crystal, space group, case, method, remark, result, observed
trigonal Ti6N, P-31m, (2-1-11) face, r2SCAN, -, surface energy γ 2.1 J m-2, -
PKU-5 (Al4B6O15), -, -, HSE06, -, theoretical minimum direct band gap 7.93 eV; calculated density 2.79 g/cm3; signed distance to the hull of all other phases (positive above) -5 meV atom⁻¹, -
W7Al, Im-3m, -, r2SCAN, the magnetic order is undecided, maximum on-site magnetic moment 0.07 μB; net magnetization 0.03 T; abs((N_↑ − N_↓)/(N_↑ + N_↓)) at EF 12 %; energy by which FM order is favored over the best competing order 0.5 meV per magnetic atom, -
Ru2Ge3, P-4c2, -, r2SCAN, -, theoretical energy band gap 0.5 eV, "band gap = 0.34 eV (tetragonal (high-temperature), high-temperature phase, from resistivity, resistivity vs temperature)"
orthorhombic LiEuSn, Pnma, -, "r2SCAN, at 300 K with vibrations", -, r2SCAN volume at 300 K including vibrational effects 26.85 A^3/atom, -
monoclinic Rh2Pt5, C2/m, -, r2SCAN, -, total magnetic moment per atom 0.6 μ_B/atom, -
orthorhombic Ca5NbN5, Pbcm, "temperature: 300, mass of: Nb, mass: 50.9", "Boltzmann equation in r2SCAN, with Nb's mass set to 50.9", -, "off-diagonal share of the phonon thermal conductivity at 300 K from r2SCAN Boltzmann transport with one atomic species assigned a different mass 15.89 %; Γ_4ph/Γ_total of heat-carrying phonons at 300 K (r2SCAN, BTE, mass of one element changed) 5.1 %; phonon MFP at 50% κL accumulation at 300 K from the r2SCAN BTE with the atomic mass of one element modified 28.2 nm; r2SCAN phonon thermal conductivity in the a direction at 300 K from Boltzmann transport theory with one element's mass artificially altered 4.13 W/(m K); r2SCAN lattice thermal conductivity κ_lat in the b direction at 300 K from the Boltzmann transport equation with one element's mass altered 3.78 W/(m K); c-axis lattice thermal conductivity at 300 K from the Boltzmann transport equation in r2SCAN with the atomic mass of one element altered 5.46 W/(m K)", -
stannite CuZn2GaSe4, -, (001) face, r2SCAN+rVV10, -, surface energy γ 0.7 J m-2, -